First-principles data

- Cu$_2$O(100) with 5.6 bridging OH/nm² (model of native copper oxide), reaction [C4H12NSi]* + Ru(tmm)(CO)3 → [C4H12NSi]Ru(tmm)(CO)2* + CO (Ru(tmm)(CO)3 = tricarbonyl(trimethylenemethane)ruthenium) at a full inhibitor layer of bis(dimethylamino)dimethylsilane (bound by SiMe2(NMe2)2 + H* → SiC4H12N* + C2H7N; 1.4 per nm²), in-plane cell area 1.43 nm²: optB88-vdW//r2SCAN+rVV10 (remark: not checked against measurements) reaction energy (from the separated reactants to the adsorbed products) 0.42 eV, reaction energy (from the separated reactants to the separated products) 0.74 eV
- SiClI* dissociation to SiCl* + I* on Si-terminated PtSi(011) (cell axes ordered b < a < c): optB88-vdW//rev-vdW-DF2 (remark: not checked against measurements) reaction energy (each species adsorbed separately) -0.45 eV
- reaction Ir(EtCp)(cod)* + O* → Ir(cod)* + cyclo[C(CH2CH3)(O)CHCHCHCH]* on Ir(111), cod: 1,5-cyclooctadiene: optB88-vdW//rev-vdW-DF2 (remark: this method puts whole depositions too far uphill) reaction energy (each species adsorbed separately) -2.31 eV
- La$_2$Si$_2$O$_7$ with an amorphous structure, reaction Si-O + H2O → Si-OH + H-O of one molecule with one Si-O bond, at one 1.59 Å bond of the attacked SiO4 unit, selected for low transition-state energy, the leaving O bound to 1 Si and 2 La at 105° and 141° from the bond: rev-vdW-DF2 on r2SCAN+rVV10 geometries (remark: the same calculation in r2SCAN+rVV10 missed its lab check on reaction energies; a learned potential made the glass; other bonds change too; the search is unsure in glasses with a metal; the attacked bond doesn't fully break) reaction energy (from the free gas and the empty glass, negative if favourable) -0.28 eV
- bond-breaking step Al(CH$_3$CH(CH$_2$)CH$_3$)Cl$_2$_ads → Al(CH$_3$CH(CH$_2$)CH$_3$)Cl_ads + Cl_ads on the Al/Ir-terminated IrAl(110) slab: rev-vdW-DF2 (remark: this method puts whole depositions too far uphill) reaction energy (each species adsorbed separately) 0.11 eV
- amorphous SiO$_2$ surface with an OH density of 4.1 nm⁻², reaction O-H* + MoCl5 → O-MoCl4* + HCl at a full inhibitor layer of methanesulfonic acid (bound by MeSO3H + OH* → CH3SO3* + H2O; 3.4 per nm²), less one molecule per cell,, in-plane cell area 1.45 nm²: r2SCAN+rVV10 (remark: not checked against measurements; one patch of a glass that a learned potential made; the slab has a lower form) reaction energy (from the separated reactants to the adsorbed products) 0.64 eV
- amorphous HfO$_2$ surface with an OH density of 6.7 nm⁻², reaction Hf(NEtMe)4 → HfC12H32N4(H)* (in which the surface's O-H bond parts, with what it took from the surface in brackets; Hf(NEtMe)4 = tetrakis(ethylmethylamido)hafnium) at a full inhibitor layer of butylphosphonic acid (bound by BuPO3H2 + OH* → PC4H10O3* + H2O; 3.3 per nm²), less one molecule per cell,, in-plane cell area 1.19 nm²: rev-vdW-DF2//r2SCAN+rVV10 (remark: not checked against measurements; one patch of a glass that a learned potential made) reaction energy (from the separated reactants to the adsorbed products) -1.70 eV
- the reaction MoH* + H* → Mo* + H2* on Mo(321): RPBE//rev-vdW-DF2 (remark: this method puts whole depositions too far uphill) reaction energy (each species adsorbed separately) 1.00 eV